Computed values

## Ni₆SnSe₂ (I4mm, #107), (100) face, 7.3 Å film
HSE06 results
calculated energy gap: 0.00 eV

## Ba₄InGa₃Bi₄ (P3m1, #156)
HSE06 results
calculated energy gap: 0.47 eV

## Zn₂Si₂PSbAs₂ (C2, #5)
r²SCAN results
calculated energy gap: 1.07 eV

## Mo₃N₂ (R3̄c, #167), (101̄1) face, 4.2 Å film
HSE03 results
calculated energy gap: 0.00 eV

## LaAuS₂ (Pmma, #51), (001) face, 17.3 Å film
MS1 results
calculated energy gap: 0.66 eV

## CaVAs2O8 (C2/m), (100) surface, 4.0 Å film
HSEsol results
calculated energy gap: 0.34 eV

## MoRh3Zn2 (P4/mmm), (110) surface, 4.0 Å film
HSE06 results
calculated energy gap: 0.00 eV

## HfZrCTe (P3̄m1, #164), (112̄0) face, 3.5 Å film
PBEsol results
calculated energy gap: 0.00 eV

## Ba₃Al₂Ge₄ (C2/m, #12), (010) face, 8.7 Å film
HSE06 results
remark: doubtful
calculated energy gap: 0.17 eV

## CaScCuSe₃ (P2₁/m, #11), (001) face, 16.9 Å film
HISS results
calculated energy gap: 1.71 eV

## Ti5Ru6Sb (Immm), (001) surface, 13.0 Å film
PBEsol results
calculated energy gap: 0.00 eV

## Pb₄S₂SeTe (P4mm, #99)
HSE06 results
calculated energy gap: 0.80 eV

## Be₄Si₄SbNAs₆ (P1, #1)
GW (G0W0@r2SCAN) results
calculated energy gap: 0.66 eV

## MnHfF₆ (R3̄, #148)
HISS results
calculated energy gap: 6.94 eV

## HfZrMo₂Si₂ (Pmn2₁, #31)
PBEsol results
calculated energy gap: 0.00 eV

## HfNb5C4 (C2/m), (100) surface, 19.9 Å film
HSE06 results
calculated energy gap: 0.00 eV

## Ti₃PdAl₂, thin (100)-oriented layer, about 10 Å thick ({110} on the underlying tetragonal axes), with Ga for the outermost Al
PBEsol results
calculated energy gap: 0.00 eV

## In2SiS3 (P-1), sheet, 1 layer
MS0 results
calculated energy gap: 2.58 eV

## Rb₂CaZn₂Se₄ (C2/m, #12)
LDA results
calculated energy gap: 1.47 eV

## FeCo₅Ga₆ (Immm, #71), (001) face, 18.1 Å film
HISS results
calculated energy gap: 0.00 eV

## NaGeP (P6₃mc, #186), (101̄0) face, 12.5 Å film
HSE06 results
calculated energy gap: 0.50 eV

## Sr₂As (I4/mmm, #139), (100) face, 11.9 Å film
optB88-vdW results
calculated energy gap: 0.00 eV

## Pb₃Sn₂SSe₄ (I4/mmm, #139), (100) face, 6.4 Å film
HSEsol results
calculated energy gap: 0.00 eV

## NbWPd₂Si₂ (P2₁/m, #11)
PBEsol+DMFT results
calculated energy gap: 0.00 eV